With one-shot HSE06 on r2SCAN+rVV10 orbitals and geometries, we obtain for an isolated slab with 6 metal-atom layers built from bulk P21/c HfO₂ in the (001) orientation (2×1 cell, bare, doped with 1 Ba for Hf and 1 O vacancy per 53 Å² cell, dopants in the second cation layer) (remark: the same calculation in r2SCAN+rVV10 missed its lab check) a ΔE_seg(Ba) relative to the central layer, negative favors segregation of -1.460 eV per Ba.

With LDA on r2SCAN+rVV10 geometries, we obtain for a free-standing (-111) film of 6 cation layers cut from monoclinic (P21/c) ZrO2 (bare, doped with 1 Ba for Zr and 1 O vacancy per 44 Å² cell, dopants in the outermost cation layer) (remark: the same calculation in r2SCAN+rVV10 missed its lab check) a ΔE_seg(Ba) relative to the central layer, negative favors segregation of -2.810 eV per Ba.